- Hf2CS (space group R3m, no. 160): WC DOS near E_F (about ±0.4 eV) 0.152 states/eV per atom
- YSc2Rh3 (space group P4/mmm): rMS-RPBEl DOS near E_F (about ±0.4 eV) 0.417 states/eV per atom
- NiAl8 (space group I4/mmm), Sn substituting for Al (next to 11 Al and 1 Ni), 1 in 24: DFT-PBEsol DOS near E_F (about ±0.4 eV) 0.400 states/eV per atom
- HfTiPd4 (space group Cmmm, no. 65): LAK DOS near E_F (about ±0.4 eV) 0.550 states/eV per atom
- Ta6MnFeIr8 (space group Immm, no. 71): OFR2 DOS near E_F (about ±0.4 eV) 0.582 states/eV per atom, spin polarization near the Fermi level 5.75 %, maximum local spin moment 2.265 Bohr magnetons
- Al2AsSb (space group Cm, no. 8), tellurium-for-antimony substitution (site 2 of 3), substituted fraction x = 1/8: DFT-PBEsol (remark: doubtful) DOS near E_F (about ±0.4 eV) 0.304 states/eV per atom
- TiCu3S4 (space group I-42m, no. 121), neutral vacant copper site (site 1 of 2), supercell of 32 atoms: DFT (LDA) DOS near E_F (about ±0.4 eV) 0.711 states/eV per atom
- Hf3Zr4TiN8 (space group R-3m, no. 166), chlorine-for-nitrogen substitution (next to 3 Hf and 3 Zr), substituted fraction x = 1/16: OFR2 DOS near E_F (about ±0.4 eV) 0.356 states/eV per atom
- HfTi2VSi8 (space group P1, no. 1), neutral vanadium antisite on the silicon site (next to 2 Hf, 2 Si, 2 Ti and 2 V), supercell of 36 atoms: r2SCAN+SOC DOS near E_F (about ±0.4 eV) 0.368 states/eV per atom
- TiCrC2 (space group P63/mmc): LAK DOS near E_F (about ±0.4 eV) 0.201 states/eV per atom
- Sr2IrCoSi2 (space group P-4m2, no. 115), ruthenium-for-iridium substitution, substituted fraction x = 1/4: DFT-r2SCAN DOS near E_F (about ±0.4 eV) 0.519 states/eV per atom
- AuZn4Ga (space group P4/mmm, no. 123): DFT-PBEsol DOS near E_F (about ±0.4 eV) 0.228 states/eV per atom
- Mg12PtIn3 (space group P4/mmm, no. 123), tin-for-indium substitution (site 2 of 2), substituted fraction x = 1/6: rMS-RPBEl DOS near E_F (about ±0.4 eV) 0.401 states/eV per atom
- tetragonal VIr, molybdenum-for-iridium substitution, substituted fraction x = 1/16: DFT-r2SCAN DOS near E_F (about ±0.4 eV) 0.912 states/eV per atom
- Hf4InGaN2 (space group P-6m2, no. 187), sulfur-for-nitrogen substitution, substituted fraction x = 1/8: r2SCAN+rVV10 DOS near E_F (about ±0.4 eV) 0.322 states/eV per atom
- Zn3Al2Sn3N8 (space group Pm), neutral Zn interstitial, 32-atom cell: DFT-HSE06 DOS near E_F (about ±0.4 eV) 0.020 states/eV per atom
- SrMg6Al2 (space group P4/mmm, no. 123): OFR2 DOS near E_F (about ±0.4 eV) 0.444 states/eV per atom
- Mo2Cr3Fe (space group R-3m, no. 166), tungsten-for-molybdenum substitution, substituted fraction x = 1/8: DFT-r2SCAN DOS near E_F (about ±0.4 eV) 1.264 states/eV per atom
- PtPd3Ni4Si8 (space group Pm), Co substituting for Ni (10-fold site), 1 in 8: DFT-HSE06 DOS near E_F (about ±0.4 eV) 0.203 states/eV per atom
- MoSi7C8 (space group I-4m2), Ga substituting for Si (site 2 of 2), 1 in 14: DFT-PBEsol DOS near E_F (about ±0.4 eV) 0.178 states/eV per atom, spin polarization near the Fermi level 8.83 %, net spin magnetic moment per cell 2.575 Bohr magnetons, maximum local spin moment 0.687 Bohr magnetons
- HfFe4Ge2 (space group P42/mnm): r2SCAN+rVV10 DOS near E_F (about ±0.4 eV) 0.661 states/eV per atom, spin polarization near the Fermi level -35.48 %, maximum local spin moment 2.621 Bohr magnetons
- Au5In5Sn2Bi3 (space group R3m, no. 160), platinum-for-gold substitution (next to 3 Bi, 2 In and 3 Sn), doped with 20% platinum: r2SCAN+SOC DOS near E_F (about ±0.4 eV) 0.364 states/eV per atom
- BaAuIn3 (space group Fmm2, no. 42): DFT-HSE06 DOS near E_F (about ±0.4 eV) 0.371 states/eV per atom
- Ba3Bi4O12 (space group Im-3, no. 204): DFT-HSE06 DOS near E_F (about ±0.4 eV) 0.065 states/eV per atom
- Ba2Mg2Au2SiGe3 (space group C2, no. 5): MS2 DOS near E_F (about ±0.4 eV) 0.278 states/eV per atom
- Ag2Cu2Al3 (space group R3m, no. 160), neutral vacant silver site (next to 9 Ag and 3 Cu), supercell of 28 atoms: DFT-PBEsol DOS near E_F (about ±0.4 eV) 0.297 states/eV per atom
- NiCuAl2 (space group Cm), neutral Ni-on-Al antisite (next to 9 Al and 3 Ni), 36-atom cell: r2SCAN+rVV10 DOS near E_F (about ±0.4 eV) 0.529 states/eV per atom
- LaYBiTe (space group R3m, no. 160), neutral vacant yttrium site, supercell of 52 atoms: DFT-HSE06 DOS near E_F (about ±0.4 eV) 0.324 states/eV per atom
- MgSc4RuGa2 (space group R-3m, no. 166), neutral gallium antisite on the ruthenium site, supercell of 32 atoms: AM05 DOS near E_F (about ±0.4 eV) 0.465 states/eV per atom
- VSe2 (vanadium(IV) selenide) (space group P6_3/mmc, no. 194), neutral nitrogen interstitial defect, supercell of 36 atoms: rVV10 DOS near E_F (about ±0.4 eV) 0.542 states/eV per atom, spin polarization near the Fermi level 4.54 %, net spin magnetic moment per cell 6.936 Bohr magnetons, maximum local spin moment 0.877 Bohr magnetons
- (001)-oriented Ca4Ir surface (space group I4_1/amd, no. 141), 4.0 Å slab: vdW-DF DOS near E_F (about ±0.4 eV) 0.572 states/eV per atom
- La2Pd3Zn4Al (space group P-4m2, no. 115): DFT-PBEsol DOS near E_F (about ±0.4 eV) 0.550 states/eV per atom